Computed values

According to DFT-r2SCAN, an O atom (bonded to 1 In and 2 Ga; 3.68 Å from the defect) at interstitial H (charge +1; as a hydroxyl; nearest metals Zn at 2.4 Å, Ga at 2.5 Å, Zn at 2.7 Å, Zn at 3.3 Å and Zn at 3.3 Å) in amorphous InGaZnO4 of low density (4.75 g/cm³) (remark: not checked against measurements; a learned potential made the glass; includes a lasting rearrangement of the glass; without the cell's charged background, about 0.2 eV higher per unit of positive charge; with the core hole its sign may differ) has an O 1s binding energy shift in the initial-state approximation, relative to the O mean in the pristine film of 0.25 eV and an O 1s binding energy shift in the initial-state approximation, relative to the same atom without the defect of 0.10 eV.